First-principles data

- orthorhombic Ba$_{4}$Sc$_{2}$Fe$_{2}$O$_{9}$ (Fmmm): PBE+U net magnetization 0.00 μB/atom
- tetragonal Ag$_{2}$TlCrF$_{6}$ (P4/mnc): r2SCAN meta-GGA net magnetization 0.30 μB/atom